First-principles data

[PBEsol ΔSCF on r2SCAN+rVV10 geometries] α-cristobalite SiO2(101) with 4.9 single silanols per nm², C atom (in C8H13HfO; bonded to H, 2 C and Hf; one of 4 alike) of the adsorbed product of the step O-H* + Hf(MeCp)2Me(OMe) → O-Hf(MeCp)Me(OMe)* + MeCpH, coverage 0.61 per nm² (remark: its lab check passed, but had no case like this; the product may have lower forms): C 1s XPS peak position on a binding-energy scale zeroed at the adsorbate-free surface's vacuum level and calibrated with one measured line = 290.10 eV
[PBEsol ΔSCF on r2SCAN+rVV10 geometries] hydroxylated monoclinic HfO2(-111), with 2.3 terminal OH and 2.3 bridging OH per nm², C atom (bonded to 2 H and 2 C; one of 2 alike) of intact adsorbed BuOH, coverage 0.76 per nm² (remark: its lab check passed, but had no case like this): C 1s XPS peak position on a binding-energy scale zeroed at the adsorbate-free surface's vacuum level and calibrated with one measured line = 290.47 eV
[r2SCAN ΔSCF on r2SCAN+rVV10 geometries] bare Ru(0001), C atom (bonded to 2 H, C and Ga, and to Ru of the surface; one of 3 alike) of intact adsorbed GaEt3, coverage 0.99 per nm² (remark: its lab check passed, but had no case like this; at best metastable, as a reacted form is lower): C 1s core-electron binding energy (CEBE) from EF on a scale anchored to one measured line = 283.51 eV